Computed values

reactant complex of the gas-phase ligand exchange Rh(acac)(cod) + Al(CH3)2Cl → Rh(cod)Cl + Al(acac)(CH3)2, singlet; acac: acetylacetonate, cod: 1,5-cyclooctadiene by ωB97M-V//ωB97X-D3(BJ) (remark: not checked against measurements) → enthalpy at 298 K relative to the separated reactants -100.5 kJ/mol
product complex of the gas-phase silylation Ni(EtCp)2 + SiH4 → Ni(EtCp)(SiH3) + EtCpH, triplet; EtCpH: 1-ethylcyclopentadiene by ωB97M-V//ωB97X-D3(BJ) (remark: not checked against measurements) → enthalpy at 298 K relative to the separated reactants 92.1 kJ/mol
product complex in the NbF4 + GeH3F abstraction channel of the gas-phase NbF5 + GeH3 reaction, doublet by PW6B95-D3(BJ)//ωB97X-D3(BJ) (remark: not checked against measurements) → enthalpy at 298 K relative to the separated reactants -79.4 kJ/mol
reactant complex of the gas-phase silylation Cu(dmap)2 + SiH2Cl2 → Cu(SiHCl2)(dmap) + Hdmap, doublet; Hdmap: 1-dimethylamino-2-propanol, dmap: 1-dimethylamino-2-propoxide by ωB97M-V//ωB97X-D3(BJ) (remark: not checked against measurements) → enthalpy at 298 K relative to the separated reactants -59.9 kJ/mol
product complex of the gas-phase protolysis MnCp2 + HCl → MnCpCl + CpH, sextet by PW6B95-D3(BJ)//ωB97X-D3(BJ) (remark: not checked against measurements; a ground state's spin is unsure) → enthalpy at 298 K relative to the separated reactants -83.1 kJ/mol
the product complex of the gas-phase protolysis Co(EtCp)2 + HCl → Co(EtCp)Cl + EtCpH, doublet; EtCpH: 1-ethylcyclopentadiene by ωB97M-V//ωB97X-D3(BJ) (remark: not checked against measurements) → enthalpy at 298 K relative to the separated reactants -28.8 kJ/mol
complex of InH2Cl with AlH2Cl formed when InHCl2 and AlH3 exchange ligands in the gas phase, singlet by PW6B95-D3(BJ)//ωB97X-D3(BJ) (remark: not checked against measurements) → enthalpy at 298 K relative to the separated reactants -193.0 kJ/mol
the reactant complex of the gas-phase protolysis Ir(acac)(cod) + (CH3)2NNH2 → Ir(CH3N(CH3)NH)(cod) + Hacac, singlet; Hacac: acetylacetone (enol), acac: acetylacetonate, cod: 1,5-cyclooctadiene by r2SCAN-D4//ωB97X-D3(BJ) (remark: not checked against measurements) → enthalpy at 298 K relative to the separated reactants -21.2 kJ/mol
an intermediate of the gas-phase abstraction IrF6 + GeH3 → IrF5 + GeH3F, triplet, with both the old and the new bonds, off the path by ωB97M-V//ωB97X-D3(BJ) (remark: not checked against measurements; strong spin-orbit coupling is left out) → enthalpy at 298 K relative to the separated reactants -371.7 kJ/mol
product complex in the Rh(PF3)4 + NH3 abstraction channel of the gas-phase RhH(PF3)4 + NH2 reaction, doublet by PW6B95-D3(BJ)//ωB97X-D3(BJ) (remark: not checked against measurements) → enthalpy at 298 K relative to the separated reactants -178.1 kJ/mol
WCl5···GeH2 reactant complex on the gas-phase insertion pathway to W(GeH2Cl)Cl4, doublet by r2SCAN-D4//ωB97X-D3(BJ) (remark: not checked against measurements; strong spin-orbit coupling is left out) → enthalpy at 298 K relative to the separated reactants -120.3 kJ/mol
the product complex of the gas-phase silylation ReCl5 + Si2H6 → Re(SiH3)Cl4 + SiH3Cl, triplet by ωB97M-V//ωB97X-D3(BJ) (ωB97X-V for some structures) (remark: not checked against measurements; strong spin-orbit coupling is left out) → enthalpy at 298 K relative to the separated reactants -104.3 kJ/mol
an intermediate of the gas-phase ligand exchange MoHCl4 + BH3 → MoH2Cl3 + BH2Cl, doublet, with both the old and the new bonds, off the path by PW6B95-D3(BJ)//ωB97X-D3(BJ) (ωB97X-V for some structures) (remark: not checked against measurements) → enthalpy at 298 K relative to the separated reactants -91.8 kJ/mol
complex of ReHCl4 with BH2Cl formed when ReCl5 and BH3 exchange ligands in the gas phase, triplet by PW6B95-D3(BJ)//ωB97X-D3(BJ) (remark: not checked against measurements; strong spin-orbit coupling is left out) → enthalpy at 298 K relative to the separated reactants -110.6 kJ/mol
intermediate in the mechanism of Ir(SiCl3)(CO)3 + SiCl4 formation from IrCl(CO)3 + Si2Cl6 by vapor-phase silylation, singlet, whose only reacting bonds are the old Ir-Cl and the new Ir-Si by PBE0-D3(BJ)//ωB97X-D3(BJ) (remark: not checked against measurements) → enthalpy at 298 K relative to the separated reactants -109.6 kJ/mol
the reactant complex of the gas-phase abstraction Ru(cymene)(tmm) + F → Ru(cyclo[C(C(CH3)2)CHCHC(CH3)CHCH])(tmm) + HF, doublet; cymene: p-cymene, tmm: trimethylenemethane by ωB97M-V//ωB97X-D3(BJ) (remark: not checked against measurements) → enthalpy at 298 K relative to the separated reactants -218.3 kJ/mol